First-principles data

[transition-state theory on rev-vdW-DF2//r2SCAN+rVV10] amorphous SiO2 with 4.1 OH per nm², RuO4 adsorbed on a full inhibitor layer of CF3COOH (bound by CF3COOH + OH* → C2O2F3* + H2O; 3.4 per nm²), 1.45 nm² cell, gas at 10 Pa (remark: not checked against measurements; one patch of a glass that a learned potential made; the slab has a lower form; with estimated vibrations): log10 θeq of the intact molecule at 250 °C, neglecting reactions = -9.2
[transition-state theory on optB88-vdW//r2SCAN+rVV10] amorphous Si3N4 with 4.3 NH2 and 4.3 NH per nm², MoO2Cl2 adsorbed on a full inhibitor layer of CF3C2H4SH (bound by CF3C2H4SH + NH2* → C3H4SF3* + NH3; 3.4 per nm²), 1.16 nm² cell, gas at 10 Pa (remark: not checked against measurements; one patch of a glass that a learned potential made; the slab has a lower form; with estimated vibrations): log10 θeq of the intact molecule at 400 °C, neglecting reactions = -8.5
[transition-state theory on optB88-vdW//r2SCAN+rVV10] clean TiN(100) surface, MoO2Cl2 adsorbed on a full inhibitor layer of bis(dimethylamino)dimethylsilane (bound by SiMe2(NMe2)2 → SiC4H12N* + C2H6N*; 1.1 per nm²), less one molecule per cell,, supercell area 1.78 nm², p_gas = 10 Pa (remark: not checked against measurements; its electronic state is in doubt; with estimated vibrations): log10 θeq of the intact molecule at 400 °C, neglecting reactions = 0.0
[transition-state theory on r2SCAN+rVV10] Pt(111) (clean surface), MoO2Cl2 adsorbed on a full inhibitor layer of (dimethylamino)trimethylsilane (bound by SiMe3(NMe2) → SiC5H14N* + ½ H2; 1.8 per nm²), less one molecule per cell,, supercell area 1.67 nm², p_gas = 10 Pa (remark: not checked against measurements; with estimated vibrations): log10 θeq of the intact molecule at 400 °C, neglecting reactions = -1.5
[transition-state theory on rev-vdW-DF2//r2SCAN+rVV10] bare Ru(0001), tetrakis(ethylmethylamido)hafnium adsorbed on a full inhibitor layer of acetic acid (bound by AcOH → C2H3O2* + ½ H2; 7.6 per nm²), less one molecule per cell,, 1.57 nm² cell, gas at 10 Pa (remark: not checked against measurements; with estimated vibrations): log10 θeq of the intact molecule at 250 °C, neglecting reactions = -11.7
[transition-state theory on optB88-vdW//r2SCAN+rVV10] bare Mo(110), MoCl5 adsorbed on a full inhibitor layer of benzenethiol (bound by PhSH → C6H5* + S* + ½ H2; 2.0 per nm²), less one molecule per cell,, 1.54 nm² cell, gas at 10 Pa (remark: not checked against measurements; with estimated vibrations): log10 θeq of the intact molecule at 400 °C, neglecting reactions = 0.0
[transition-state theory on r2SCAN+rVV10] bare W(110), HfI4 adsorbed on a full inhibitor layer of trimethoxy(propyl)silane (bound by Si(nPr)(OMe)3 → SiC5H13O2* + CH2O* + ½ H2; 2.0 per nm²), less one molecule per cell,, 1.48 nm² cell, gas at 10 Pa (remark: not checked against measurements; the reference layer relaxed to a lower form; with estimated vibrations): log10 θeq of the intact molecule at 250 °C, neglecting reactions = 0.0
[transition-state theory on r2SCAN+rVV10] (3 NH2 + 1 NH3) per 4 top Al atoms on AlN(0001), MoO2Cl2 adsorbed, supercell area 1.00 nm², p_gas = 10 Pa (remark: not checked against measurements; includes a surface proton's move; the polar slab has an unscreened field): log10 θeq of the intact molecule at 250 °C, neglecting reactions = -7.5